| Compound | System | Theory | Remark | Dissociation energy at 0 K [eV] |
|---|---|---|---|---|
| gas-phase dissociation Ga(OiPr)⁺ → Ga⁺ + OiPr | - | ωB97M-V//ωB97X-D3(BJ) | not checked against measurements | 1.16 |
| the gas-phase dissociation AlMe2(NiPr2)⁻ → AlMe2 + NiPr2⁻ | - | ωB97M-V//ωB97X-D3(BJ) | not checked against measurements; the ion is at best metastable | 3.01 |
| unimolecular decomposition MoO2ClBr⁻ → O⁻ + MoOClBr in vacuum | - | ωB97M-V//ωB97X-D3(BJ) | not checked against measurements; unsure, as CCSD(T) disagrees | 7.10 |
| unimolecular decomposition Si(GeH3)Cl3⁻ → Cl⁻ + Si(GeH3)Cl2 in vacuum | - | ωB97M-V//ωB97X-D3(BJ) | not checked against measurements | 1.67 |
| gas-phase bond cleavage of the PtI cation yielding Pt + I⁺ | - | ωB97M-V//ωB97X-D3(BJ) | not checked against measurements; includes a large, rough spin-orbit shift; a ground state's spin is unsure; the ion may have a lower form | 4.03 |
| fragmentation of gas-phase Sn(SiH3)3⁺ to SiH3⁺ and neutral Sn(SiH3)2 | - | ωB97M-V//ωB97X-D3(BJ) | not checked against measurements | 3.20 |
| the gas-phase dissociation CuCp(py)⁻ → Cu(py) + Cp⁻ | py: pyridine | ωB97M-V//ωB97X-D3(BJ) | not checked against measurements | 2.05 |
| gas-phase dissociation B(OiPr)⁺ → B + OiPr⁺ (rearranged) | - | ωB97M-V//ωB97X-D3(BJ) | not checked against measurements | 3.33 |
| gas-phase dissociation AlMe(tBu)⁺ → Al(tBu)⁺ + CH3 | - | ωB97M-V//ωB97X-D3(BJ) | not checked against measurements | 2.85 |
| the gas-phase dissociation WO2(NEtMe)2⁺ → WO(NEtMe)2 + O⁺ | - | ωB97M-V//ωB97X-D3(BJ) | not checked against measurements | 12.77 |
| gas-phase dissociation AuMe(NH3)⁺ → AuMe + NH3⁺ | - | ωB97M-V//ωB97X-D3(BJ) | not checked against measurements | 3.15 |
| gas-phase dissociation iPrCp⁺ (rearranged) → C5H4 (SMILES [C]1C=CC=C1) + iPr⁺ | parent molecule: isopropylcyclopentadienyl radical | ωB97M-V//ωB97X-D3(BJ) | not checked against measurements | 4.55 |
| reaction NI3⁺(g) → NI2⁺(g) + I(g) | - | ωB97M-V//ωB97X-D3(BJ) | not checked against measurements; a ground state's spin is unsure | 1.64 |
| the gas-phase dissociation PdCp(OH)⁺ → PdCp⁺ + OH | - | ωB97M-V//ωB97X-D3(BJ) | not checked against measurements | 2.05 |
| gas-phase dissociation Zr(vinyl)4⁺ (rearranged) → Zr(vinyl)3⁺ (rearranged) + C2H3 | - | ωB97M-V//ωB97X-D3(BJ) | not checked against measurements | 3.70 |
| the gas-phase dissociation LaO⁻ → La + O⁻ | - | ωB97M-V//ωB97X-D3(BJ) | not checked against measurements; includes a large, rough spin-orbit shift; an atom's spin-orbit lowering may be too small; the ion may have a lower form | 7.22 |
| reaction NbI3⁺(g) → NbI2(g) + I⁺(g) | - | ωB97M-V//ωB97X-D3(BJ) | not checked against measurements; includes a large, rough spin-orbit shift | 5.49 |
| gas-phase dissociation PMe2(OtBu)⁺ → PMe(OtBu) + CH3⁺ | - | ωB97M-V//ωB97X-D3(BJ) | not checked against measurements | 5.30 |
| formation of the OH⁻ fragment ion from gas-phase Cd(OH)2⁻ by neutral loss of Cd(OH) | - | ωB97M-V//ωB97X-D3(BJ) | not checked against measurements | 2.48 |
| gas-phase dissociation Si(iPr)F3⁺ → SiF3 + iPr⁺ | - | ωB97M-V//ωB97X-D3(BJ) | not checked against measurements | 1.07 |
| the gas-phase dissociation SnCl3⁻ → SnCl2 + Cl⁻ | - | ωB97M-V//ωB97X-D3(BJ) | not checked against measurements | 2.35 |
| the gas-phase dissociation GaEt2⁺ → GaEt⁺ + C2H5 | - | ωB97M-V//ωB97X-D3(BJ) | not checked against measurements | 2.82 |
| gas-phase dissociation GaCl(NMe2)⁺ → GaCl + NMe2⁺ | - | ωB97M-V//ωB97X-D3(BJ) | not checked against measurements; a ground state's spin is unsure; the ion is taken intact, though it has a lower isomer | 2.34 |
| gas-phase dissociation NbCl4(NHMe)⁻ → NbCl4 + NHMe⁻ | - | ωB97M-V//ωB97X-D3(BJ) | not checked against measurements | 5.11 |
| P(SiH3) + H⁺ dissociation channel of the isolated, rearranged PH(SiH3)⁺ ion | - | ωB97M-V//ωB97X-D3(BJ) | not checked against measurements | 9.09 |
| unimolecular decomposition WI2⁻ → I⁻ + WI in vacuum | - | ωB97M-V//ωB97X-D3(BJ) | not checked against measurements | 2.54 |
| gas-phase dissociation FeCp(CO)⁺ → Fe(CO) + Cp⁺ | - | ωB97M-V//ωB97X-D3(BJ) | not checked against measurements; a ground state's spin is unsure | 5.50 |
| reaction InCl2(NH2)⁺(g) → InCl(NH2)⁺(g) + Cl(g) | - | ωB97M-V//ωB97X-D3(BJ) | not checked against measurements | 1.92 |
| gas-phase dissociation B(tBu)Cl2⁻ → BCl2 + tBu⁻ | - | ωB97M-V//ωB97X-D3(BJ) | not checked against measurements | 4.45 |
| gas-phase dissociation SiCpF2⁺ (rearranged) → SiF2 + Cp⁺ | - | ωB97M-V//ωB97X-D3(BJ) | not checked against measurements | 2.59 |
| loss of neutral AsH3 from ZrCl4(AsH3)⁻ to form ZrCl4⁻ in the gas phase | - | ωB97M-V//ωB97X-D3(BJ) | not checked against measurements | 0.23 |
| gas-phase dissociation Zr(OiPr)3⁺ → Zr(OiPr)2 + OiPr⁺ (rearranged) | - | ωB97M-V//ωB97X-D3(BJ) | not checked against measurements; a ground state's spin is unsure; spin-contaminated | 5.13 |